Computed values

r²SCAN+rVV10 gives ZrPt3Se5Te3 [P3m1] (under +1.5% shear between [11-20] and [1-100]) a calculated bandgap energy of 0.00 eV.